With PBEsol ΔSCF on r²SCAN+rVV10 geometries, we obtain for a C atom (in C8H18MoN2; bonded to N and 3 C; C-N 1.45 Å, C-C 1.53 Å) of the adsorbed product of the step O-H* + O-Mo(NtBu)2(NMe2)* → (O)2Mo(NtBu)2* + HNMe2 (earlier: Mo(NtBu)2(NMe2)2 binds at O-H and loses NMe2 as HNMe2) on OH-terminated amorphous SiO2 (4.1 OH nm⁻²) (coverage 0.69 per nm²) (remark: not checked against measurements; one small patch, and a learned potential made the glass; the surface is metastable, as it has a lower form; the product may have lower forms) a core-level C 1s binding-energy shift (relative to C bonded to N and 3 C in gaseous Mo(NtBu)2(NMe2)2) of 0.15 eV.
Calculations on a C atom (bonded to 3 H and C) of intact adsorbed EtSH on bare Si(100), with buckled dimers (p(2×2)) (coverage 0.85 per nm²) with r²SCAN ΔSCF on r²SCAN+rVV10 geometries (remark: not checked against measurements; at best metastable, as a reacted form is lower) yield a C 1s binding energy shift relative to C bonded to 3 H and C in gas-phase ethanethiol of -0.40 eV, an initial-state part of the C 1s shift (relative to C bonded to 3 H and C in gaseous EtSH) of 1.22 eV and a final-state (screening) part of the C 1s shift (relative to C bonded to 3 H and C in gaseous EtSH) of -1.62 eV.
Calculations on a C atom (in C5H5Mg; bonded to H, 2 C and Mg; one of 5 alike) of reacted MgCp2 (split into C5H5Mg (on Ni) and C5H5 (on Ni and Si)) on bare NiSi(010), in the setting Pnma, whose b is the shortest axis (coverage 0.89 per nm²) with r²SCAN ΔSCF on r²SCAN+rVV10 geometries (remark: not checked against measurements; the thin slab distorts; the surface is metastable, as it has a lower form; other products may be lower; a charge-transfer final state, so the main line may lie higher) yield a core-level C 1s binding-energy shift (relative to C bonded to H, 2 C and Mg in gaseous MgCp2, after adding the adsorbate-free surface's work function) of -0.81 eV and a final-state (screening) part of the C 1s shift (relative to C bonded to H, 2 C and Mg in gaseous MgCp2, after adding the adsorbate-free surface's work function) of -1.50 eV.
Calculations on a C atom (bonded to 4 Si at 1.90 to 1.96 Å; 1.9 Å from the defect's centre; 1.2 Å into the 4H-SiC from the interface at the Si face (0001) of 4H-SiC) at a Si dangling bond (backed by three C) (charge 0; spin moment 1 μB; 0.7 Å into the 4H-SiC from the interface at the Si face (0001) of 4H-SiC) in a stack of SiO2 on the polar faces of 4H-SiC (model 3) with r²SCAN ΔSCF on HSE06 geometries (remark: atoms' shifts narrowly missed their lab check; one small model of the interface; the mean of any spin-split line) yield a ΔE_B(C 1s) relative to the same atom in the defect-free system of 0.03 eV.
Calculations on a C atom (in C3H7Cl2Si; bonded to 3 H and C) of the adsorbed product of the step N-H* + Si(nPr)Cl3 → N-Si(nPr)Cl2* + HCl on β-Si3N4(0001) (6.0 NH2/nm², 6.0 NH/nm²) (coverage 0.67 per nm²) with r²SCAN ΔSCF on r²SCAN+rVV10 geometries (remark: not checked against measurements; the product may have lower forms) yield a core-level C 1s binding-energy shift (relative to C bonded to 3 H and C in gaseous Si(nPr)Cl3) of -1.58 eV, an initial-state part of the C 1s shift (relative to C bonded to 3 H and C in gaseous Si(nPr)Cl3) of -0.66 eV and a final-state (screening) part of the C 1s shift (relative to C bonded to 3 H and C in gaseous Si(nPr)Cl3) of -0.92 eV.
Calculations on a C atom (bonded to 2 H and 2 C; one of 2 alike) of intact adsorbed trimethyl(pyrrolidino)silane on amorphous HfO2 with 6.7 OH per nm² (coverage 0.84 per nm²) with HSE06 ΔSCF on r²SCAN+rVV10 geometries (remark: not checked against measurements; one small patch, and a learned potential made the glass) yield a core-level C 1s binding-energy shift (relative to C bonded to 2 H and 2 C in gaseous SiMe3(NC4H8)) of -0.85 eV.
Calculations on a C atom (bonded to 3 H and C; one of 8 alike) of intact adsorbed Hf(OiPr)4 on hydroxylated α-Al2O3(0001), with 15.3 bridging OH per nm² (coverage 0.73 per nm²) with r²SCAN ΔSCF on r²SCAN+rVV10 geometries (remark: not checked against measurements) yield a core-level C 1s binding-energy shift (relative to C bonded to 3 H and C in gaseous Hf(OiPr)4) of -0.84 eV, an initial-state part of the C 1s shift (relative to C bonded to 3 H and C in gaseous Hf(OiPr)4) of -0.02 eV and a final-state (screening) part of the C 1s shift (relative to C bonded to 3 H and C in gaseous Hf(OiPr)4) of -0.82 eV.
With r²SCAN ΔSCF on r²SCAN+rVV10 geometries, we obtain for a C atom (in C2H6Al; bonded to 3 H and Al; one of 2 alike) of reacted AlMe3 (split into C2H6Al (on O) and CH3 (on Mo)) on Mo(110) surface with a 1/2 ML (2×1) oxygen overlayer in threefold sites (coverage 0.89 per nm²) (remark: not checked against measurements; other products may be lower) a C 1s binding energy plus the adsorbate-free surface's work function, minus the 1s binding energy of C bonded to 3 H and Al in gaseous AlMe3 of -1.11 eV, an initial-state part of the C 1s shift (relative to C bonded to 3 H and Al in gaseous AlMe3, after adding the adsorbate-free surface's work function) of 0.55 eV and a final-state (screening) part of the C 1s shift (relative to C bonded to 3 H and Al in gaseous AlMe3, after adding the adsorbate-free surface's work function) of -1.66 eV.
Calculations on a C atom (in CH3; bonded to 3 H, and to 3 W of the surface; one of 2 alike) of reacted AlMe3 (split into CH3Al (on W) and 2 × CH3 (on W)) on adsorbate-free W (110) facet (coverage 0.88 per nm²) with RPBE ΔSCF on r²SCAN+rVV10 geometries (remark: not checked against measurements; other products may be lower) yield a C 1s binding energy plus the adsorbate-free surface's work function, minus the 1s binding energy of C bonded to 3 H and Al in gaseous AlMe3 of -0.34 eV.
Calculations on a C atom (in C6H4N3; bonded to H and 2 C; one of 4 alike) of reacted benzotriazole (split into C6H4N3 (on Zr) and H (on O)) on hydroxyl-covered monoclinic ZrO2(-111) with a bridging OH density of 4.5 × 10¹⁴ cm⁻² (coverage 0.75 per nm²) with HSE06 ΔSCF on r²SCAN+rVV10 geometries (remark: not checked against measurements; other products may be lower) yield a core-level C 1s binding-energy shift (relative to C bonded to H and 2 C in gaseous benzotriazole, 1.38 and 1.41 Å from its heavy neighbours) of -0.82 eV.
Calculations on a C atom (in C6H18N3Sn; bonded to 3 H and N; C-N 1.44 Å; one of 5 alike) of reacted Sn(NMe2)4 (split into C6H18N3Sn (on Al and Ru) and C2H6N (on Al and Ru)) on clean RuAl(110) slab (coverage 1.00 per nm²) with PBEsol ΔSCF on r²SCAN+rVV10 geometries (remark: not checked against measurements; other products may be lower) yield a C 1s BE shift vs. C bonded to 3 H and N in Sn(NMe2)4(g) (WF of adsorbate-free surface added) of -1.11 eV.
With r²SCAN ΔSCF on r²SCAN+rVV10 geometries, we obtain for a C atom (in C6H18HfN3; bonded to 3 H and N; C-N 1.47 Å) of the adsorbed product of the step O-H* + Hf(NMe2)4 → O-Hf(NMe2)3* + HNMe2 on OH-terminated amorphous InGaZnO4 (6.9 OH nm⁻²) (coverage 0.86 per nm²) (remark: not checked against measurements; one small patch, and a learned potential made the glass; the surface is metastable, as it has a lower form; the product may have lower forms) a C 1s XPS chemical shift vs. C bonded to 3 H and one N in gaseous tetrakis(dimethylamido)hafnium of -0.20 eV, a C 1s BE shift due to initial-state effects, relative to C with bonds to 3 H and N in Hf(NMe2)4 vapor of 0.69 eV and a core-hole screening contribution to the C 1s core-level shift with respect to C bound to 3 H and N in gas-phase TDMAH of -0.89 eV.